Simulation summary

| compound | symmetry | functional | result |
|---|---|---|---|
| titanium gallium nitride Ti3GaN4 | Pm-3m | PBE | density 5.725 g/cm³; mean distance to the nearest neighbour 2.137 Å; lattice constant a 4.275 Å; mean distance from the Ga site to its 6 nearest neighbours 2.137 Å |
| ordered Si0.5Sn0.5 | Imm2 | PBE | density 4.394 g/cm³; mean distance to the nearest neighbour 2.557 Å; lattice constant a 4.231 Å; lattice constant b 4.296 Å; lattice constant c 30.52 Å; mean distance from the Sn site to its 4 nearest neighbours 2.693 Å |